Crystal & Symmetry & Case & Theory & Remark & Result \\
\hline
Ni$_{4}$Co$_{3}$Fe & R3m & (11$\bar{2}$0)-oriented surface, 6.1 Å thick film & r2SCAN & - & γ$_{surf}$ 2.4 J/m2 \\
SnZnSc & Pnma & (0 1 0)-oriented surface, 6.4 Å thick film & r²SCAN+SOC & - & calculated band gap 0.0 eV \\
Sn2SiGeN4 & Cm & - & r2SCAN & - & mean separation ⟨d⟩ between germanium and its 4 closest neighbors 1.876 Å; mean separation ⟨d⟩ between silicon and its 4 closest neighbors 1.764 Å \\
Hf$_{8}$C$_{4}$N$_{3}$ & C2/m & neutral vacancy on the Hf sublattice (next to 2 C and 3 N), 30-atom simulation cell & HISS & - & average DOS within approximately ±0.4 eV of the Fermi level 0.172 states/eV per atom \\
Mo$_{2}$WTaSe$_{8}$ & Cm & Nb on the Mo site (site 1 of 2), 1 of 4 replaced & r²SCAN+D3(BJ) & doubtful: the cells may differ in a second way, such as a distortion that only some of them made, so their differences needn't come from the stated change & substitution energy E$_{sub}$ -0.7 eV \\
AlMoTi$_{2}$ & P4/mmm & neutral vacancy on the Mo sublattice, 32-atom simulation cell & r2SCAN & - & average DOS within approximately ±0.4 eV of the Fermi level 0.728 states/eV per atom \\
CsC & Pnma & (0 1 0)-oriented surface, 9.8 Å thick film & r2SCAN & - & mean nearest-neighbour distance 2.229 Å; slab thickness d between the centres of the outermost atoms 8.996 Å; min. internuclear distance 1.260 Å \\
Pb$_{3}$CuHf$_{5}$ & P6$_{3}$/mcm & - & r²SCAN+SOC & - & average DOS within approximately ±0.4 eV of the Fermi level 0.688 states/eV per atom \\
AgFeZr$_{4}$ & - & (110)-oriented slab, ~9 Å thick & PBEsol & - & a-axis length 5.469 Å; lattice constant b 9.203 Å; mean nearest-neighbour distance 2.624 Å; thickness between the outermost atoms 8.323 Å \\
Sn$_{2}$Au$_{2}$Sr & P4/nmm & (1 0 0)-oriented surface, 9.3 Å thick film & r2SCAN & - & γ$_{surf}$ 0.7 J/m2 \\
Cd2Hg4S3Se3 & Cm & - & r²SCAN+rVV10 & - & R(589 nm) 27.34 %; refractive index at 589 nm 3.000; extinction coefficient at 589 nm 0.718; refractive index at 193 nm 1.797; extinction coefficient at 193 nm 1.311 \\
VRh & P4/mmm & Ag substituting for V, 1 in 16 & vdW-DF3-opt2 & - & substitution energy E$_{sub}$ 1.4 eV \\
Ba$_{2}$HgAsBi & Cc & neutral H interstitial defect, 30-atom simulation cell & optB86b-vdW & - & calculated HOMO-LUMO gap 0.000 eV \\
Ni$_{5}$FeMnCr & Immm & - & WC & doubtful & magnetic moment 0.7 μB per atom \\
Cu$_{4}$Sr$_{2}$GeP$_{3}$ & P$\bar{4}$m2 & neutral vacancy on the P sublattice (5-fold site), relative to the pure elements, supercell of 40 atoms & PET-OMat-S (machine-learned potential) & - & E$_{form}$ 2.3 eV \\
Ga$_{4}$SrO$_{7}$ & C2/c & Ti on the Ga site (site 1 of 2), 1 of 8 replaced & mBEEF & doubtful: it includes the strain energy of another functional's geometry & substitution energy E$_{sub}$ -2.0 eV \\
ZnRh$_{2}$Nb & I4/mmm & - & HISS & - & calculated band gap 0.0 eV \\
Ni$_{3}$CuV$_{4}$ & Fmm2 & - & r2SCAN & - & average volume per atom 12 Å³/atom \\
WSi$_{4}$C$_{5}$ & R3m & - & PET-MAD-S 1.6 (machine-learned potential) & - & formation energy -0.1 eV per atom \\
MnCrSb$_{2}$O$_{8}$ & Cmmm & - & PET-OMat-S (machine-learned potential) & not the ground state & bulk elastic modulus 164 GPa \\
Ti4CuGaN2 & P-6m2 & (11-20) surface, 4.4 Å film & PBEsol & - & γ$_{surf}$ 2.3 J/m2 \\
VTe2H & R3m & sheet, 2 layers & rVV10 & - & VBM depth below vacuum 5.0 eV \\
Ni$_{7}$Zr$_{4}$Ge$_{6}$ & Im$\bar{3}$m & - & HSE06 & - & average DOS within approximately ±0.4 eV of the Fermi level 0.618 states/eV per atom \\
AlGa$_{2}$BN$_{4}$ & P$\bar{4}$2m & - & HSE06 & - & calculated largest energy gap near the Fermi level 4.289 eV; calculated HOMO-LUMO gap 4.289 eV \\
Cd2Zn2S3Se & Amm2 & I substituting for S (site 2 of 2), 1 in 12 & BEEF-vdW & doubtful: it includes the strain energy of another functional's geometry & substitution energy E$_{sub}$ 1.4 eV \\
Pb$_{3}$Cd$_{5}$S$_{2}$Se$_{2}$Te$_{4}$ & Fmmm & - & LDA & - & average DOS within approximately ±0.4 eV of the Fermi level 0.218 states/eV per atom \\
discandium carbide & P$\bar{3}$m1 & - & rSCAN & - & average DOS within approximately ±0.4 eV of the Fermi level 0.751 states/eV per atom \\
Nb$_{3}$ZrMg$_{4}$N$_{8}$ & R$\bar{3}$m & - & SG4 & - & average DOS within approximately ±0.4 eV of the Fermi level 0.279 states/eV per atom \\
Al$_{2}$In$_{3}$AsSb$_{4}$ & Imm2 & neutral vacancy on the Sb sublattice (site 3 of 4), 30-atom simulation cell & LDA & doubtful & total spin moment per cell 0.000 μ_B; maximum local spin moment 0.000 μ_B \\
Sn$_{3}$Ge$_{2}$S$_{2}$Se$_{8}$ & Cm & free-standing 2D crystal, 2 ML & HSE06+D3 & doubtful & VBM depth below vacuum 6.4 eV \\
Ga$_{2}$Ni$_{3}$Mn & P$\bar{3}$m1 & - & HSE06 & - & magnetic moment 1.0 μB per atom \\
dilithium cuprate & C2/m & Cd on the Li site, 1 of 12 replaced & PBE0 & doubtful & calculated largest energy gap near the Fermi level 1.770 eV \\